Calculated properties

monoclinic ZrO2 (space group P21/c), Hf on Zr's site next to Hf on Zr's site, charge 0; r²SCAN; avg. Bader charge (2 Zr sites, 5.0 Å from defect center): 2.66 e